DFT results

| Formula | System | Method | Remark | (-/+) defect level below the bottom of the conduction band [eV] |
|---|---|---|---|---|
| N on O's site in amorphous InGaZnO4 (cooled at 3 K/ps) | at an O site originally bonded to Ga at 1.84 Å, Ga at 1.86 Å, In at 2.20 Å | r2SCAN | a learned potential made the glass; not checked against measurements, and a related check on crystals missed; the RPA puts such levels lower in energy; one site in one model; includes a lasting rearrangement of the glass | 1.07 |